PET-OMAD-S (machine-learned potential) predicts that Nb3MoW intermetallic (Cmcm, orthorhombic) has a mean atomic volume of 16.7 A^3/atom.
LDA predicts that LaPdPb intermetallic (P63mc, hexagonal) (remark: doubtful: it includes the strain energy of another functional's geometry) has an enthalpy of formation of -0.71 eV per atom.